First-principles data

C_i near the SiO2/4H-SiC(1-100) interface, 2.4 Å from interface 1 inside 4H-SiC, 1 C + 2 Si bonds in charge state +2, 1 C + 3 Si in charge state -2 by HSE06 (remark: one site in one model; its depth differs with its charge; this method missed its lab check) → vertical (+2 → +1) level relative to the valence band maximum of 4H-SiC 1.42 eV, E_rel (q: +2 → +1, after the vertical transition) 0.60 eV, vertical (+1 → +2) level relative to the valence band maximum of 4H-SiC 0.24 eV, E_rel (q: +1 → +2, after the vertical transition) 0.58 eV, configuration coordinate displacement ΔQ for the +2/+1 transition 1.4 amu^½ Å